Computed values

thermal ALD cycle Rh(acac)(CO)2 / purge / (CH3)3CNH2 / purge for Rh on Rh(111), doses: 10 Pa for 2 s then 100 Pa for 10 s, with 5 s purges, acac: acetylacetonate by a mean-field microkinetic model on rev-vdW-DF2 (worse than guessing on published processes) (remark: this model missed its lab check; the model has no sink for the precursor's carbon, so any that stays limits growth; unlimited, CVD-like growth from an endless supply of gas, with solid C favoured) -> net Rh atom uptake per ALD cycle at 400 °C 5.3 atoms/nm²